Computed values

| Compound | Case | Theory | Principal component of A(¹⁴N) with the smallest absolute value [MHz] | Nitrogen-14 hyperfine interaction tensor eigenvalue with the middle absolute value [MHz] | A(¹⁴N) principal value (largest in magnitude) [MHz] | Core polarisation term of the ¹⁴N isotropic HFCC [MHz] |
|---|---|---|---|---|---|---|
| 2H-AlN | sodium on the aluminum site (Na_Al), charge 0, spin 1, about Cs symmetry, nucleus: N with 3 Al at 1.82 to 1.84 Å and 1 Na at 2.20 Å, 3.55 Å from the atom with the most spin | hybrid DFT (HSE06) | 0.08 | -0.24 | 4.76 | -1.69 |